DFT results

With r²SCAN+rVV10, we obtain for clean MgO(100) with adsorbed HCOOH (molecular adsorption, coverage 0.71 nm⁻²) (remark: at best metastable, as a reacted form is lower in r2SCAN+rVV10) a shortest interfacial O-Mg bond, adsorbate O to substrate Mg of 2.03 Å, a shortest interfacial C-O bond, adsorbate C to substrate O of 1.49 Å, a largest-magnitude change in C-O bond length on adsorption (signed) of 0.158 Å, a largest-magnitude change in C-H bond length on adsorption (signed) of 0.012 Å and a largest-magnitude change in O-H bond length on adsorption (signed) of -0.005 Å.

With harmonic transition-state theory on RPBE//rev-vdW-DF2, we obtain for the decomposition CH3NC(CH2)NCH3* → CH3NC(CH2)NCH2* + H* over MnP-structured RhSi (011), Si termination, axes b < a < c a decadic logarithm of the forward rate coefficient in s⁻¹ at 200 °C of 1.5, a decadic logarithm of the forward rate coefficient in s⁻¹ at 300 °C of 3.4, a decadic logarithm of the forward rate coefficient in s⁻¹ at 400 °C of 4.8 and a log10(k_rev/s⁻¹) at 300 °C, per site at unit coverages of 10.1.

Calculations on the reaction Al-O + H2 → Al-H + H-O of one molecule with one Al-O bond in vitreous Al2O3 (molecular precursor state for attack at Al bonded to 4 O, leaving O bonded to 3 Al at 127° and 148° to the target bond, a single 1.72 Å bond selected for low TS energy) with r²SCAN+rVV10 (remark: a learned potential made the glass; other bonds change too) yield a partial charge of the attacked aluminum from Bader analysis of 2.47 e, an atoms-in-molecules (AIM) net charge of the leaving oxygen of -1.62 e, a net Bader charge on the reacting molecule's attacking H of -0.08 e and a QTAIM charge of the transferred H atom of 0.05 e.

Calculations on Si substituting for Mo at the (211) twin boundary in C11b MoSi2 (one antisite atom per 0.85 nm², most stable site) with r2SCAN yield a nearest-neighbor Si-Si separation around the Si antisite of 2.33 Å, a minimum Si-Mo distance from the antisite atom of 2.73 Å, a Bader partial charge of the Si antisite defect atom of 0.01 e and a Voronoi cell volume of the Si antisite atom of 15.6 Å³.